According to CCSD(T)//ωB97X-D3(BJ), the gas-phase ion-pair formation e⁻ + InMe(OtBu) → In(OtBu)⁺ + CH3⁻ + e⁻ (remark: not checked against measurements) has a thermochemical threshold energy at 0 K of 8.84 eV.
At the ωB97M-V//ωB97X-D3(BJ) level, the gas-phase dissociative electron attachment e⁻ + ScCl2(NMe2) → ScCl(NMe2)⁻ + Cl (remark: not checked against measurements) shows a thermochemical threshold energy at 0 K of 4.46 eV.
At the B2GP-PLYP-D3(BJ)//ωB97X-D3(BJ) level, the gas-phase dissociative electron attachment e⁻ + Nb(SiMe3)F4 → Nb(SiMe3)F3 + F⁻ (remark: not checked against measurements) shows a thermochemical threshold energy at 0 K of 2.03 eV.
According to CCSD(T)//ωB97X-D3(BJ), the gas-phase dissociative electron attachment e⁻ + Co(NH2)(chd) → Co(chd)⁻ + NH2 (chd: 1,3-cyclohexadiene) (remark: not checked against measurements; a ground state's spin is unsure; spin-contaminated) has a thermochemical threshold energy at 0 K of 3.04 eV.
According to B2GP-PLYP-D3(BJ)//ωB97X-D3(BJ), the gas-phase dissociative electron attachment e⁻ + NbCl4(OtBu) → NbCl4⁻ + OtBu (remark: not checked against measurements) has a thermochemical threshold energy at 0 K of 1.23 eV.
At the PBE0-D3(BJ)//ωB97X-D3(BJ) level, the gas-phase dissociative electron attachment e⁻ + As(iPr)3 → As(iPr)2⁻ + iPr (remark: not checked against measurements) shows a thermochemical threshold energy at 0 K of 1.47 eV.
At the PBE0-D3(BJ)//ωB97X-D3(BJ) level, the gas-phase ion-pair formation e⁻ + Te(OiPr)2 → Te(OiPr)⁻ + OiPr⁺ (rearranged) + e⁻ (remark: not checked against measurements) shows a thermochemical threshold energy at 0 K of 6.15 eV.
At the PBE0-D3(BJ)//ωB97X-D3(BJ) level, the gas-phase dissociative electron attachment e⁻ + Ir(iPr-amd)(C2H4) → Ir(C2H4)⁻ + iPr-amd (iPr-amd: N,N'-diisopropylacetamidinato) (remark: not checked against measurements; a ground state's spin is unsure) shows a thermochemical threshold energy at 0 K of 3.09 eV.
According to ωB97M-V//ωB97X-D3(BJ), the gas-phase dissociative ionization e⁻ + NbO(OH)(OiPr)2 → NbO(OH)(OiPr)⁺ + OiPr + 2 e⁻ (remark: not checked against measurements) has a thermochemical threshold energy at 0 K of 11.93 eV.
At the r²SCAN-D4//ωB97X-D3(BJ) level, the gas-phase dissociative electron attachment e⁻ + RuH(iPr-amd)(CO)2 → Ru(iPr-amd)(CO)2⁻ + H (iPr-amd: N,N'-diisopropylacetamidinato) (remark: not checked against measurements) shows a thermochemical threshold energy at 0 K of 1.04 eV.
At the ωB97M-V//ωB97X-D3(BJ) level, the gas-phase dissociative ionization e⁻ + Pt(OH)(dmap) → Pt(dmap) + OH⁺ + 2 e⁻ (dmap: 1-dimethylamino-2-propoxo) (remark: not checked against measurements) shows a thermochemical threshold energy at 0 K of 16.92 eV.
According to B2GP-PLYP-D3(BJ)//ωB97X-D3(BJ), the gas-phase dissociative ionization e⁻ + La(NMe2)2(OH) → La(NMe2)2⁺ + OH + 2 e⁻ (remark: not checked against measurements) has a thermochemical threshold energy at 0 K of 9.76 eV.
At the r²SCAN-D4//ωB97X-D3(BJ) level, the gas-phase dissociative ionization e⁻ + Sb(OH)(OiPr)2 → Sb(OiPr)2 + OH⁺ + 2 e⁻ (remark: not checked against measurements) shows a thermochemical threshold energy at 0 K of 16.74 eV.
According to PBE0-D3(BJ)//ωB97X-D3(BJ), the gas-phase dissociative ionization MoCl$_5$(py) + e⁻ → MoCl$_5$ + C5H5N⁺ + 2 e⁻ (py: pyridine) (remark: not checked against measurements) has a thermochemical threshold energy at 0 K of 10.06 eV.
According to ωB97M-V//ωB97X-D3(BJ), the gas-phase dissociative ionization e⁻ + TeCl(NHtBu) → Te(NHtBu)⁺ + Cl + 2 e⁻ (remark: not checked against measurements; a ground state's spin is unsure; spin-contaminated) has a thermochemical threshold energy at 0 K of 10.28 eV.
At the CCSD(T)//ωB97X-D3(BJ) level, the gas-phase dissociative ionization e⁻ + NiCl2(NHMe2) → NiCl2⁺ + HNMe2 + 2 e⁻ (remark: not checked against measurements; a ground state's spin is unsure) shows a thermochemical threshold energy at 0 K of 13.14 eV.
At the B2GP-PLYP-D3(BJ)//ωB97X-D3(BJ) level, the gas-phase ion-pair formation e⁻ + Si(OMe)3(dmae) → Si(OMe)3⁻ + dmae⁺ (rearranged) + e⁻ (dmae: 2-dimethylaminoethoxo) (remark: not checked against measurements) shows a thermochemical threshold energy at 0 K of 8.66 eV.
At the CCSD(T)//ωB97X-D3(BJ) level, the gas-phase dissociative ionization e⁻ + TiH(NHMe)3 → TiH(NHMe)2 + NHMe⁺ (rearranged) + 2 e⁻ (remark: not checked against measurements) shows a thermochemical threshold energy at 0 K of 9.85 eV.
At the PBE0-D3(BJ)//ωB97X-D3(BJ) level, the gas-phase dissociative ionization e⁻ + Co(acac)(C4H6) → Co(C4H6) + acac⁺ (rearranged) + 2 e⁻ (acac: acetylacetonato, ligand: butadiene) (remark: not checked against measurements; a ground state's spin is unsure) shows a thermochemical threshold energy at 0 K of 12.64 eV.
At the CCSD(T)//ωB97X-D3(BJ) level, the gas-phase ion-pair formation e⁻ + AlMe2(OCH2CF3) → AlMe2⁺ + OCH2CF3⁻ + e⁻ (remark: not checked against measurements) shows a thermochemical threshold energy at 0 K of 8.93 eV.
At the ωB97M-V//ωB97X-D3(BJ) level, the gas-phase dissociative ionization e⁻ + Ni(OH)(dmap) → Ni(OH) + dmap⁺ (rearranged) + 2 e⁻ (dmap: 1-dimethylamino-2-propoxo) (remark: not checked against measurements) shows a thermochemical threshold energy at 0 K of 8.74 eV.